Calculated properties

At the r2SCAN+rVV10 level, a germanium adatom on ruthenium (0001) shows a closest Ru separation at the energetically most favourable adsorption site of 2.44 Å, a perpendicular height over the clean surface's highest atom, in the most favorable site of 1.82 Å, an atoms-in-molecules (AIM) charge at the lowest-energy site of 0.16 e, an adatom local spin magnetic moment, magnitude, by Hirshfeld analysis at the energetically most favourable site of 0.00 μ_B and a hcp−fcc hollow-site energy difference of -0.222 eV.